Q: What does r2SCAN+U give for B₂O₆PuYb (R3̄, No. 148)?
A: The site moments (Yb) is -0.71 μB and the site moments (Pu) is 4.25 μB.

Task: estimate the r2SCAN+rVV10 result for BrNPu (P4/nmm, No. 129).
Answer: mean Bader basin volume (Pu) 17.9 Å³, mean Bader basin volume (N) 11.5 Å³ and mean Bader basin volume (Br) 30.8 Å³

Q: What does DFT (r2SCAN) give for NbVNiRh (Pmmm) (remark: With all its spins parallel, the crystal lies 23 meV per spin above this order in r2SCAN, which is far less than in the model. So its spins don't follow the model, and none of these values can be relied on)?
A: The mean spins with what they induce (V) is 1.08 μB.

Q: What does DFT (r2SCAN) give for IrMgRuZr (F4̄3m, No. 216)?
A: The reflectance (450 nm) is 46 %, the reflectance (550 nm) is 38 %, the reflectance (633 nm) is 58 % and the reflectance (650 nm) is 60 %.

Task: estimate the DFT (r2SCAN) result for HfPt₅Sb (P4/mmm, No. 123).
Answer: resistivity times mean free path along worst axis 22.1 ×10⁻¹⁶ Ω m²

Task: estimate the DFT (r2SCAN) result for Al₂Pd₇Sr₃ (R3̄m, No. 166).
Answer: reflectance (450 nm) 50 %, reflectance (550 nm) 56 %, reflectance (633 nm) 60 % and reflectance (650 nm) 59 %

Task: estimate the DFT (r2SCAN) result for Cu₄Ni₄Zn (I4/mmm, No. 139).
Answer: quadrupole coupling size (Zn) 3.98 MHz and highest NQR line (Zn) 1.19 MHz

Task: estimate the DFT (r2SCAN) result for Fe₃V (Fm3̄m, No. 225) (remark: metallic, and in good metals electrons carry most of the heat).
Answer: bulk over shear modulus 1.73, longitudinal sound speed 6.03 km/s, transverse sound speed 3.44 km/s, mean sound speed 3.83 km/s, Debye temperature 496 K and minimum lattice thermal conductivity 1.4 W/(m K)

Q: What does r2SCAN+rVV10 give for Br₄CaTl₂ (Pbam, No. 55)?
A: The mean electron mass is 0.64 m_e.

Task: estimate the DFT (r2SCAN) result for La2Ir3CuAs4 (P-4m2).
Answer: quadrupole coupling size (Cu) 3.81 MHz and highest NQR line (Cu) 1.91 MHz

Q: What does DFT (r2SCAN) give for Cu₄Er₄K₂S₉ (C2/m, No. 12)?
A: The electron mass (along b) is 0.29 m_e and the electron mass (along a) is 1.0 m_e.

Q: What does DFT (r2SCAN) give for B₂NbNi (Pnma, No. 62)?
A: The plasma frequency is 2.92 eV, the rms Fermi velocity is 3.73 ×10⁵ m/s, the resistivity times mean free path is 22.6 ×10⁻¹⁶ Ω m², the lowest plasma frequency is 1.92 eV, the highest plasma frequency is 3.63 eV and the resistivity times mean free path along best axis is 15.3 ×10⁻¹⁶ Ω m².

Task: estimate the r2SCAN+rVV10 result for C₁₀H₁₁CdNO₈ (P1̄, No. 2).
Answer: mean Bader basin volume (N) 11.6 Å³, mean Bader basin volume (H) 3.6 Å³, mean Bader basin volume (Cd) 15.5 Å³, mean Bader basin volume (C) 8.0 Å³ and mean Bader basin volume (O) 17.0 Å³

Task: estimate the DFT (r2SCAN) result for HfZr4Zn (P4/mmm).
Answer: energy of formation -0.06 eV/atom

Q: What does DFT (r2SCAN) give for AuMg₈Pd₂ (Immm, No. 71)?
A: The plasma frequency is 5.78 eV, the rms Fermi velocity is 8.55 ×10⁵ m/s, the resistivity times mean free path is 13.3 ×10⁻¹⁶ Ω m², the lowest plasma frequency is 4.65 eV, the highest plasma frequency is 6.58 eV and the resistivity times mean free path along best axis is 11.0 ×10⁻¹⁶ Ω m².

Q: What does DFT (r2SCAN) give for the 237Np Mössbauer spectrum of Co₂InNp₂ (P4/mbm, No. 127)?
A: The isomer shift against NpAl2 (Np) is -15 mm/s.

Q: What does DFT (r2SCAN) give for calcium ferrite-type Al₂CaO₄?
A: The shear modulus is 137 GPa, the Young's modulus is 337 GPa, the Poisson ratio is 0.23, the density is 3.99 g/cm³, the hydrostatic bulk modulus is 205 GPa and the universal anisotropy index is 0.07.
Measurements on Al2CaO4 (orthorhombic) find a density of 2.98 g/cm³ (single crystal).

Q: What does r2SCAN+rVV10 give for C19H38O7 (P1)?
A: The mean electron mass is 1.70 m_e.

Task: estimate the DFT (r2SCAN) result for Bi₂F₈Zn (C2/m, No. 12).
Answer: energy above hull 25 meV/atom, cohesive energy 3.77 eV/atom, density 6.64 g/cm³ and formation energy with spin-orbit coupling -2.472 eV/atom

Task: estimate the r2SCAN shifted to the HSE06 gap result for CaCuScSeTe₂ (Cmcm, No. 63).
Answer: refractive index at long wavelengths 3.07, electronic permittivity 9.41, refractive index at 589 nm 3.60, birefringence at long wavelengths 0.123, birefringence at 589 nm 0.127 and onset of direct absorption at 1 per μm 1.45 eV

Q: What does r2SCAN+rVV10 give for AuBiCa₂ (P4/mmm, No. 123)?
A: The colour CIELAB (L*) is 82, the colour CIELAB (a*) is 0.00, the colour CIELAB (b*) is 13 and the colour CIELAB (C*) is 13.

Task: estimate the DFT (r2SCAN) result for Te₂Ti₆Zn (P6̄2m, No. 189).
Answer: plasma frequency 1.56 eV, rms Fermi velocity 1.98 ×10⁵ m/s, resistivity times mean free path 42.5 ×10⁻¹⁶ Ω m², lowest plasma frequency 1.33 eV, highest plasma frequency 1.95 eV and resistivity times mean free path along best axis 30.0 ×10⁻¹⁶ Ω m²

Q: What does DFT (r2SCAN) give for F₆O₆Sb₄Zn₃ (I4̄3m, No. 217)?
A: The electrons per atom (filled shells, O 2p) is 5.1, the band centre from the valence band top (filled shells, O 2p) is -2.92 eV, the electrons per atom (filled shells, F 2p) is 5.8 and the band centre from the valence band top (filled shells, F 2p) is -2.64 eV.

Task: estimate the DFT (r2SCAN) result for NdCo2Ge2 (I4/mmm).
Answer: unscreened plasma energy of free electrons 3.44 eV, lowest plasmon 16.78 eV, sunlight absorbed by an opaque piece 50 %, daylight through a 10 nm film 32 % and mean interband ε2 from 800 to 2500 nm 24